DFT results

With PET-OMat-S (machine-learned potential), we obtain for monoclinic Cu$_6$SSe$_3$Tl$_2$ (Cm) (remark: doubtful: the cell and its end members may not have kept one structure) an energy of mixing from TlCu3Se2 and TlCu3S2 in the C2/m structure of 5.084 meV/atom.
With r2SCAN+SOC, we obtain for monoclinic Cu$_6$S$_3$SeTl$_2$ (Cm) (remark: doubtful: it includes the strain energy of another functional's geometry) an energy of mixing from TlCu3Se2 and TlCu3S2 in the C2/m structure of 2.681 meV/atom.
Calculations on monoclinic Cu$_3$SSeTl (C2/m) with GGA-PBEsol (remark: doubtful: the cell and its end members may not have kept one structure) yield an energy of mixing from TlCu3Se2 and TlCu3S2 in the C2/m structure of 5.853 meV/atom.